Calculated properties

hybrid DFT (HSE06) run on wurtzite AlN, Zr_Al-O_N associate, charge 0, spin 1, about Cs symmetry, nucleus: Al with 1 O at 1.82 Å and 3 N at 1.85 to 1.88 Å, 3.21 Å from the atom with the most spin, mean of 2 alike (remark: the ground state is unsure; the isotropic part lacks core polarization) finished: isotropic component of the aluminum-27 hyperfine interaction = 5.12 MHz, ²⁷Al dipolar hyperfine coupling b (A_∥ = a_iso + 2b) = 0.49 MHz
transition-state theory on rev-vdW-DF2//r²SCAN+rVV10 run on α-cristobalite SiO2(101) at a single-silanol coverage of 4.9 groups/nm², etch step (*O)ZrF3 + HF(g) → *OH + ZrF4(g) (HF breaking the last Zr-O back bond; once the site has reacted with 2 HF; Zr in place of the reacting Si atom; the site also has a dative bond to *OH), simulation box with 1.63 nm² in-plane area (remark: r2SCAN+rVV10 missed its lab check on barriers; the products lie above the transition state; the saddle may be that of another motion) finished: log10 reaction rate (s⁻¹ per free site, from gas, 1 Torr, 25 °C) = -1.7, log10 reaction rate (s⁻¹ per free site, from gas, 1 Torr, 250 °C) = -0.2, log10 reaction rate (s⁻¹ per free site, from gas, 1 Torr, 600 °C) = 0.7, common logarithm of the rate coefficient in s⁻¹ for crossing the barrier from the adsorbed state at 25 °C = -0.3, common logarithm of the rate coefficient in s⁻¹ for crossing the barrier from the adsorbed state at 250 °C = 4.9, common logarithm of the rate coefficient in s⁻¹ for crossing the barrier from the adsorbed state at 600 °C = 7.6
PBEsol ΔSCF on r²SCAN+rVV10 geometries run on hydroxyl-covered anatase TiO2(001) with a terminal OH density of 4.7 × 10¹⁴ cm⁻², Si atom (in ClH2Si; bonded to 2 H and Cl, and to O of the surface) of the adsorbed product of the step O-H* + SiH2Cl2 → O-SiH2Cl* + HCl, surface coverage 0.78 nm⁻² (remark: not checked against measurements; the real surface's full reconstruction is left out; the product may have lower forms) finished: Si 2p3/2 BE shift relative to gas-phase SiH2Cl2 (Si bonded to 2 H and 2 Cl) = -1.56 eV
DFT (r2SCAN) run on tungsten substituting for aluminum at the Σ9 (221)[1-10] symmetric tilt grain boundary in CsCl-type NiAl, solute swapped for an Al atom 0.2 Å from the plane of the boundary, one per 0.74 nm² of boundary area (remark: not checked against measurements) finished: E_seg relative to a substitutional site in bulk NiAl (negative if bound) = -0.33 eV
r²SCAN+rVV10//rev-vdW-DF2 run on reaction Al(CH3CH(CH2)CH3)2F* → Al(CH3CH(CH2)CH3)F* + CH3CH(CH2)CH3* on Al-terminated D023-ZrAl3(110) (remark: this method puts whole depositions too far uphill) finished: ΔE_rxn (species adsorbed separately) = -0.05 eV
DD-PBE0 on HSE06 geometries run on beta-Ga2O3 (C2/m), Fe on Ga's site next to Zn on Ga's site, charge +2, spin 3, on the Ga site with 4 O at a mean 1.84 Å and the Ga site with 6 O at a mean 2.00 Å, about C1 symmetry, nucleus: Ga with 4 O at 1.82 to 1.87 Å, 6.59 Å from the atom with the most spin (remark: the ground state is unsure) finished: ⁶⁹Ga quadrupole coupling constant = -24.2 MHz, Voronoi atomic spin population ρ = -0.006 electrons
r²SCAN+rVV10//rev-vdW-DF2 run on reaction Ir(EtCp)(chd)* → Ir(cyclo[CH2CHCHCHCHCH])(EtCp)* + H* on Ir(211) precovered with 7.7 NH per nm², 1.82 nm² cell, chd: 1,3-cyclohexadiene (remark: the same calculation in rev-vdW-DF2 missed its lab check on clean surfaces' barriers; an adsorbate's ring lies on the surface, and has nearly left its metal) finished: energy barrier for the surface reaction from the adsorbed initial state = 0.74 eV
binary-encounter-Bethe (BEB) theory on G0W0 levels//ωB97X-D3(BJ) run on gaseous La(NMe2)3, name: tris(dimethylamido)lanthanum (remark: not checked against measurements) finished: total ionization cross section at an incident electron energy of 50 eV = 32.4 Å², total ionization cross section at an incident electron energy of 70 eV = 33.8 Å², total ionization cross section at an incident electron energy of 100 eV = 32.6 Å², total ionization cross section at an incident electron energy of 200 eV = 25.5 Å², total ionization cross section at an incident electron energy of 500 eV = 14.8 Å², total ionization cross section at an incident electron energy of 1000 eV = 8.90 Å²